an O vacancy near the interface of Al2O3 on As-terminated In0.5Ga0.5As(001) (3.6 Å into the amorphous Al2O3 from interface 1, the upper As-terminated (001) face of In0.5Ga0.5As against Al2O3, at a site bonded to 3 Al) was studied in HISS (remark: one site in one model; shallow levels aren't counted), where its stable charge state for E_F from E_V to E_C in In0.5Ga0.5As equals 0.00 e.